According to r2SCAN, BaCaZr<sub>2</sub>O<sub>6</sub> (space group #123) has an electron effective mass of 0.53 mₑ.
According to r2SCAN, Pb<sub>5</sub>HfV<sub>4</sub>O<sub>15</sub> (space group #25) has a largest local magnetic moment (spin contribution) of 1.010 μ_B.